Computed values

| formula | space group | case | method | remark | ΔE_sub [eV] |
|---|---|---|---|---|---|
| trigonal Sn3Ge2Si | P3m1, No. 156 | As-on-Sn substitution (As_Sn) (next to 3 Ge and 1 Sn), sublattice concentration 1/12 | DFT-PBE | - | 0.40 |
| Janus SnSSe | - | Br-on-S substitution (Br_S), sublattice concentration 1/9 | r2SCAN+D3(BJ) | - | 0.01 |
| Ge7Si | P3m1 | Mn substituting for Si, 1 in 4 | DFT-PBEsol | doubtful | 1.75 |
| CuPt-ordered InAs0.5Sb0.5 | R3m, No. 160 | Sn-on-Sb substitution (Sn_Sb), sublattice concentration 1/7 | DFT-PBEsol | - | 0.71 |
| orthorhombic Cs2PtIBr3 | Amm2, No. 38 | Te-on-I substitution (Te_I), sublattice concentration 1/4 | DFT-PBEsol | - | 1.85 |
| willemite-II silicon nitride | - | S-on-N substitution (S_N), sublattice concentration 1/16 | WC | doubtful: it includes the strain energy of another functional's geometry | 5.04 |
| HfSSe | - | I-on-Se substitution (I_Se) (site 1 of 3) in a sheet, sublattice concentration 1/9 | DFT-PBE | doubtful: it includes the strain energy of another functional's geometry | 0.51 |
| monoclinic ordered Zr0.5Ti0.5PdSi2 | Pm, No. 6 | As-on-Si substitution (As_Si) (site 1 of 4), sublattice concentration 1/16 | DFT-r2SCAN | - | -0.21 |
| trigonal ordered Ga0.375Al0.625P | P3m1, No. 156 | O-on-P substitution (O_P) (next to 2 Al and 2 Ga), sublattice concentration 1/16 | MACE-MPA-0 (machine-learned potential) | - | -1.97 |
| rhombohedral ordered Ge0.125Si0.875 | R3, No. 146 | Ga-on-Ge substitution (Ga_Ge), sublattice concentration 1/4 | DFT (LDA) | doubtful: it includes the strain energy of another functional's geometry | 0.14 |
| rhombohedral ordered GaP0.5As0.25Sb0.25 | R3m, No. 160 | Te-on-As substitution (Te_As), sublattice concentration 1/4 | MACE-MPA-0 (machine-learned potential) | - | 0.26 |
| β1-trinickel silicide | - | Co-on-Ni substitution (Co_Ni), sublattice concentration 1/24 | MACE-MPA-0 (machine-learned potential) | - | 0.29 |